Calculated properties

According to r²SCAN+rVV10, the (100) surface of Sb3O4F (P2/c) has a surface energy γ of 0.37 J m⁻².
At the r2SCAN level, the (111) face of PbB₂Se₄ (P2₁/c) shows a surface energy γ of 0.17 J m⁻².
According to PBEsol, the (102) face of YRhO₃ (Pnma) has a surface energy γ of 1.83 J m⁻².
According to r²SCAN+rVV10, the (11-22) face of PaZr₂ (P6/mmm) (remark: perhaps lowered by a distortion) has a surface energy γ of 1.77 J m⁻².
At the r2SCAN level, the (110) face of Tm₃Mg₂Al (P4/mmm) shows a surface energy γ of 1.14 J m⁻².
According to r2SCAN, the (10-10) face of Lu₂In (P6₃/mmc) has a surface energy γ of 1.18 J m⁻².
According to r²SCAN+rVV10, the (11-1) face of P₄S₄ (P2₁/c) has a surface energy γ of 0.16 J m⁻².
At the r2SCAN level, the (001) face of La₃Pd₄Sb₄ (Immm) shows a surface energy γ of 0.85 J m⁻².
At the r2SCAN level, the (100) face of NaLiW₄O₁₂ (Amm2) shows a surface energy γ of 0.99 J m⁻².
At the r²SCAN+rVV10 level, the (201) surface of CeB4 (P4/mbm) shows a surface energy γ of 2.40 J m⁻².
At the r2SCAN level, the (20-21) face of GdCuAl (P-62m) shows a surface energy γ of 1.36 J m⁻².
According to r2SCAN, the (111) face of A15 Zr₃Hg has a surface energy γ of 1.84 J m⁻².